Computed values

compound  space group  theory  dense-line contrast of the mask [%]  mask-induced best-focus difference between two pitches [nm]
BiPtHf  F$\bar{4}$3m  Meep, on r2SCAN+rVV10  91.6  8.0
Mn$_2$ReB  Cmcm  Meep, on r2SCAN  92.8  9.1
Re$_2$BaSi$_2$  Fddd  Meep, on r2SCAN  95.8  6.2
W2Mn3Si  P63/mmc  Meep, on r2SCAN  92.3  9.0
Nb$_{12}$Ta$_6$Bi$_4$O$_{13}$  P4/mmm  Meep, on r2SCAN  94.4  7.9
La6BiSe7  R3  Meep, on r2SCAN  94.4  7.6
PtIrSb$_3$  R$\bar{3}$  Meep, on r2SCAN  93.9  9.1
Be$_3$Ru  Pmma  Meep, on r2SCAN with the gap of HSE06  95.6  6.3
NbTiO$_2$  R$\bar{3}$m  Meep, on r2SCAN  96.6  6.8
Zr$_3$O  P6$_3$22  Meep, on r2SCAN  93.0  11.5
Ta2ReB2  P4/mbm  Meep, on r2SCAN  94.9  6.2
Bi$_2$AuHf$_5$  Pnma  Meep, on r2SCAN  93.9  7.6
IrOs  Pmma  Meep, on r2SCAN  91.0  13.1
W$_3$Ge  Pm$\bar{3}$n  Meep, on r2SCAN  93.5  6.9
NiAs-type BiPt  -  Meep, on r2SCAN  93.1  11.3
Ta$_5$SiSb$_2$  I4/mcm  Meep, on r2SCAN+rVV10  96.4  5.6
OsMn$_3$W$_2$  P6$_3$/mmc  Meep, on r2SCAN  91.3  11.2
LaIr2Si2  I4/mmm  Meep, on r2SCAN  95.9  6.1